PbTiO3 (lead titanate) (No. 74); r2SCAN; calculated smallest valence-to-conduction band gap at the same k-point: 2.176 eV